compound  symmetry  functional  result
C$_{20}$H$_{16}$FeN$_6$O$_{10}$  P$\bar{1}$  r²SCAN+rVV10  magnetic moment per atom 0.08 μB/atom
Li$_3$AlSiO$_5$  Pna2$_1$  r2SCAN meta-GGA  B/G ratio 1.56; longitudinal speed of sound 7.97 km s⁻¹; transverse wave speed c$_T$ 4.68 km s⁻¹; mean sound velocity v$_m$ 5.19 km s⁻¹; Debye temperature 721 K; minimum lattice thermal conductivity κ$_{min}$ 2.1 W/(m K)
scandium nickel ruthenium boride ScNiRu$_2$B  P4/mmm  r2SCAN meta-GGA  DOS(E$_F$) 0.58 per eV per atom
rubidium silver mercury fluoride Rb$_3$Ag$_2$HgF$_9$  P$\bar{3}$m1  r2SCAN meta-GGA  n(F 2p) per atom summed over filled states 5.7; DOS-weighted average of E − E$_F$ over occupied F 2p states -3.65 eV
Sr$_3$P$_2$S$_8$  P$\bar{3}$m1  r2SCAN meta-GGA  electron effective mass m* 0.51 m_0
lanthanum gold gallium silicide La$_2$Au$_4$GaSi$_3$  P$\bar{4}$m2  r2SCAN meta-GGA  principal EFG component V$_{zz}$ at the La site 5.03 ×10²¹ V/m²; lanthanum electric field gradient (EFG) asymmetry parameter 0.49; modulus of the lanthanum nuclear quadrupole coupling e²Qq/h 25.0 MHz; highest La NQR frequency 5.24 MHz; principal EFG component V$_{zz}$ at the Ga site -7.04 ×10²¹ V/m²; gallium electric field gradient (EFG) asymmetry parameter 0.00
potassium thallium manganese bromide KTl$_2$MnBr$_6$  P$\bar{1}$  r²SCAN+U+rVV10 shifted to the HSE06 gap  calculated blueshift of the absorption onset from the bandgap 0.16 eV; photon energy hν at the 10 per micron onset of direct absorption 1.39 eV; direct absorption coefficient at 589 nm 6.8 per μm; theoretical maximum power conversion efficiency of a 0.5 μm thick solar cell from direct absorption 25.8 %
intermetallic Sr$_2$In$_5$Sn$_4$  C2/m  r2SCAN meta-GGA  volume per atom 29.5 Å3/atom
C6H14N8O4  P21/c  r²SCAN+rVV10  a-axis electron effective mass 1.3 m_0
BaPtZnIn  R3m  r2SCAN meta-GGA  distance between the nearest platinum and zinc atoms 2.60 angstrom; distance between the nearest platinum and indium atoms 2.82 angstrom; distance between the nearest barium and indium atoms 3.50 angstrom
ordered Hf$_{0.5}$Zr$_{0.5}$Sb$_{0.5}$P$_{0.5}$  P$\bar{3}$m1  r2SCAN meta-GGA  Re(ε) at 633 nm 4.5; imaginary part of the dielectric function at 633 nm 15
intermetallic HfNb$_2$Co$_9$  R$\bar{3}$m  r2SCAN meta-GGA  principal EFG component V$_{zz}$ at the Hf site 18.7 ×10²¹ V/m²; hafnium electric field gradient (EFG) asymmetry parameter 0.00; modulus of the hafnium nuclear quadrupole coupling e²Qq/h 1527 MHz; highest Hf NQR frequency 327 MHz; principal EFG component V$_{zz}$ at the Nb site 5.46 ×10²¹ V/m²; niobium electric field gradient (EFG) asymmetry parameter 0.00